First-principles data

compound	system	theory	remark	energy of the equally strained crystal that it was cut from relative to the bulk monoclinic (P21/c) phase without strain [meV per cation]
a free-standing (010) film of 6 cation layers cut from polar orthorhombic (Pca21) ZrO2	polar axis c, at +1.5% biaxial strain, bare	LDA on r2SCAN+rVV10 geometries	not checked against measurements	82.4
free-standing HfO$_{2}$ slab (parent phase: tetragonal P42/nmc, orientation: (110), cation layers: 6)	indexed on a 3.6 × 3.6 × 5.2 Å cell, at -3% biaxial strain, bare	PBEsol on r2SCAN+rVV10 geometries	not checked against measurements	225.4
free-standing Hf$_{0.5}$Zr$_{0.5}$O$_{2}$ slab (parent phase: tetragonal P42/nmc, orientation: (110), cation layers: 6)	indexed on a 3.6 × 3.6 × 5.2 Å cell, Hf and Zr in alternate planes, at -1.5% biaxial strain, bare	one-shot HSE06 on r2SCAN+rVV10 orbitals and geometries	not checked against measurements	146.9